First-principles data

formula	case	theory	e²qQ/h for ⁶⁹Ga [MHz]	N↑ − N↓ in the atom's Voronoi cell [electrons]
GaN	point defect Ge_N, charge +2, spin 3/2, about C3v symmetry, nucleus: Ga with 3 N at 1.90 Å and 1 Ge at 2.39 Å, 2.39 Å from the atom with the most spin, mean of 3 alike	DD-PBE0 on HSE06 geometries	53.2	0.136